First-principles data

| Crystal | System | Functional | Remark | Activation barrier for ferroelectric switching [meV per formula unit] | Total energy change on polarization reversal with the dopant configuration frozen [meV per formula unit] | Ps along c (ΔP/2) [μC cm⁻²] |
|---|---|---|---|---|---|---|
| polar orthorhombic (Pca21) ZrO2 with Y on 12.5% of the cation sites and F on 6.25% of the anion sites | stress-free, one quasi-random Zr28Y4O60F4 cell, uniform polarization reversal with the polar and spacer layers swapping roles | GGA-PBEsol | not checked against measurements | 78.1 | 65.7 | 49.0 |